First-principles data

Compound & Space group & System & Functional & Remark & Top optical phonon [cm⁻¹] & experiment \\
\hline
SrZnSi & P63/mmc & - & r²SCAN & without LO-TO splitting & 293 & - \\
Rb2ZnGeS4 & I-42m & at the lattice parameters of Rb2ZnGeSe4 & DFT-LDA & without LO-TO splitting & 370 & - \\
Nb7Pt & I4/mmm & - & MACE-MPA-0 (machine-learned potential) & without LO-TO splitting & 217 & - \\
La3AsS2 & Immm & - & HSE & without LO-TO splitting & 241 & - \\
MgHgSe2 & Pmn21 & - & DFT-LDA & without LO-TO splitting & 263 & - \\
Zr4NiCu & Cmmm & at the lattice parameters of Zr4PdCu & GGA-PBEsol & without LO-TO splitting & 205 & - \\
Cu3Sn & P63/mmc & +3% (11-20) biaxial strain & HSE & without LO-TO splitting & 195 & - \\
VTaO5 & C2/c & - & PET-OMAD-S (machine-learned potential) & without LO-TO splitting & 996 & - \\
CoZnSn2O6 & R3 & - & GGA-PBEsol & without LO-TO splitting & 584 & - \\
Rb3PTe4 & I-43m & - & SevenNet-l3i5 (machine-learned potential) & without LO-TO splitting & 312 & - \\
CrNi3Zn2 & P4/mmm & at the lattice parameters of MoNi3Zn2 & HSE & without LO-TO splitting & 258 & - \\
AgTlTe & Pnma & -0.8% (001) biaxial strain & r²SCAN & without LO-TO splitting & 128 & - \\
Sr2RuGaO6 & Fm-3m & - & r²SCAN & not the ground state; without LO-TO splitting & 820 & - \\
clausthalite (lead selenide) & - & -3.6% uniaxial strain parallel to [111] & DFT-LDA & without LO-TO splitting & 69 & unstrained PbSe (Fm-3m): zone-centre TO phonon = 5.4 meV (far-infrared reflection) \\
SrZrPb2O7 & C2 & - & GGA-PBEsol & without LO-TO splitting & 681 & - \\
KCO3 & R-3c & - & SevenNet-l3i5 (machine-learned potential) & without LO-TO splitting & 1387 & - \\